a-HfO$_2$/a-InGa$_3$Zn$_2$O$_8$ stack, O atom (bonded to 1 H at 0.98 Å and 2 Hf at 2.22 to 2.40 Å; bonded to the added H; 0.7 Å into the amorphous InGa3Zn2O8 from the interface) at interstitial H (charge +1; 0.9 Å into the amorphous InGa3Zn2O8 from the interface) in a stack by PBEsol ΔSCF on HSE06 geometries (remark: atoms' shifts narrowly missed their lab check; one small model of the interface) => O 1s chemical shift from the average binding energy in the bulk-like region of the amorphous InGa$_3$Zn$_2$O$_8$ in the absence of the defect 0.54 eV, oxygen 1s chemical shift excluding final-state screening, referred to the average photoemission line inside the amorphous InGa$_3$Zn$_2$O$_8$ film without the defect 0.08 eV, screening contribution to the O 1s binding-energy shift with respect to the average inside the a-InGa$_3$Zn$_2$O$_8$ without the defect 0.46 eV
AlN [F-43m], in tension along [100], other stresses relaxed by r2SCAN meta-GGA (remark: past the first instability in r2SCAN) => volumetric strain at a tensile strain of 37.5% 26.4 %, volumetric strain at a tensile strain of 40% 29.2 %, volumetric strain at a tensile strain of 42.5% 32.0 %, volumetric strain at a tensile strain of 45% 34.8 %, volumetric strain at a tensile strain of 47.5% 37.6 %, volumetric strain at a tensile strain of 50% 40.4 %